Ga2 Se1 Te3 Zn1 (space group P1) was studied in HSE06 + spin-orbit coupling, where its σ/τ (undoped, best-conducting axis, 900 K) equals 0.00031 ×10¹⁸ per Ω m s, its σ_2/τ (undoped, 900 K) equals 0.00025 ×10¹⁸ per Ω m s and its lowest principal conductivity over scattering time at 900 K without doping equals 0.00012 ×10¹⁸ per Ω m s.

Within HSE06 + spin-orbit coupling, SrCa2SbN (space group P4/mmm) is found to have a ratio of a-axis electrical conductivity to relaxation time at 600 K without doping of 0.00085 ×10¹⁸ per Ω m s, a ratio of a-axis electrical conductivity to relaxation time at 900 K without doping of 0.025 ×10¹⁸ per Ω m s, an undoped conductivity σ along lattice vector c divided by scattering time τ at 600 K of 0.0011 ×10¹⁸ per Ω m s and an undoped conductivity σ along lattice vector c divided by scattering time τ at 900 K of 0.033 ×10¹⁸ per Ω m s.

Within HSE06 + spin-orbit coupling, Ca2ZnSbN (space group P4/mmm) is found to have a ratio of a-axis electrical conductivity to relaxation time at 300 K without doping of 30 ×10¹⁸ per Ω m s, a ratio of a-axis electrical conductivity to relaxation time at 600 K without doping of 30 ×10¹⁸ per Ω m s, a ratio of a-axis electrical conductivity to relaxation time at 900 K without doping of 31 ×10¹⁸ per Ω m s, an undoped conductivity σ along lattice vector c divided by scattering time τ at 300 K of 88 ×10¹⁸ per Ω m s, an undoped conductivity σ along lattice vector c divided by scattering time τ at 600 K of 91 ×10¹⁸ per Ω m s and an undoped conductivity σ along lattice vector c divided by scattering time τ at 900 K of 97 ×10¹⁸ per Ω m s.

Within HSE06 + spin-orbit coupling, Heusler Ru2TiSn is found to have an intrinsic σ/τ at 600 K of 0.041 ×10¹⁸ per Ω m s and an intrinsic σ/τ at 900 K of 0.59 ×10¹⁸ per Ω m s.

Ru2 Si1 Ti1 (space group Fm-3m) was studied in HSE06 + spin-orbit coupling, where its intrinsic σ/τ at 600 K equals 0.0063 ×10¹⁸ per Ω m s and its intrinsic σ/τ at 900 K equals 0.12 ×10¹⁸ per Ω m s.

Ba2 La1 O8 Ta1 Zn2 (space group P4/mmm) was studied in r2SCAN + spin-orbit coupling (remark: The undoped crystal's own electrons and holes change the coefficient by 10 μV/K or more up to 10¹⁸ per cm³ at 300 K, up to 10¹⁹ at 600 K and up to 10²⁰ at 900 K, and the second set's often at heavier doping and lower temperature too. Those values, of which some even have their sign reversed, hang on the gap, and on giving electrons and holes the same relaxation time. r2SCAN usually makes a gap too narrow. HSE06 gives these bands a gap of 1.27 eV), where its intrinsic σ/τ at 300 K equals 0.025 ×10¹⁸ per Ω m s, its intrinsic σ/τ at 600 K equals 0.62 ×10¹⁸ per Ω m s and its intrinsic σ/τ at 900 K equals 2.1 ×10¹⁸ per Ω m s.

Within r2SCAN + spin-orbit coupling, Al1 Ge1 Te3 (space group P-31m) (remark: The undoped crystal's own electrons and holes change the coefficient by 10 μV/K or more up to 10¹⁸ per cm³ at 900 K, and the second set's often at heavier doping and lower temperature too. Those values hang on the gap, and on giving electrons and holes the same relaxation time. r2SCAN usually makes a gap too narrow. HSE06 gives these bands a gap of 1.39 eV) is found to have a ratio of a-axis electrical conductivity to relaxation time at 600 K without doping of 0.00014 ×10¹⁸ per Ω m s, a ratio of a-axis electrical conductivity to relaxation time at 900 K without doping of 0.012 ×10¹⁸ per Ω m s, an undoped conductivity σ along lattice vector c divided by scattering time τ at 600 K of 4.6e-05 ×10¹⁸ per Ω m s and an undoped conductivity σ along lattice vector c divided by scattering time τ at 900 K of 0.0054 ×10¹⁸ per Ω m s.

Within HSE06 + spin-orbit coupling, Ba3 C3 N3 Rh1 (space group P63/m) is found to have a ratio of a-axis electrical conductivity to relaxation time at 600 K without doping of 0.00078 ×10¹⁸ per Ω m s, a ratio of a-axis electrical conductivity to relaxation time at 900 K without doping of 0.028 ×10¹⁸ per Ω m s, an undoped conductivity σ along lattice vector c divided by scattering time τ at 600 K of 0.00075 ×10¹⁸ per Ω m s and an undoped conductivity σ along lattice vector c divided by scattering time τ at 900 K of 0.029 ×10¹⁸ per Ω m s.